Computed values

When rhombohedral GdTlSe2 (space group R-3m) (U: 5, valence: 3) is calculated with r²SCAN+U, with Gd³⁺ and U = 5 eV, the position of the highest occupied 4f level (r2SCAN+U) is -8.2 eV and the energy position of the first unoccupied 4f state from r²SCAN+U is 3.6 eV. When cubic InAg2Gd (space group Fm-3m) (U: 5, valence: 3) is calculated with r²SCAN+U, with Gd³⁺ and U = 5 eV, the position of the highest occupied 4f level (r2SCAN+U) is -8.3 eV and the energy position of the first unoccupied 4f state from r²SCAN+U is 3.6 eV.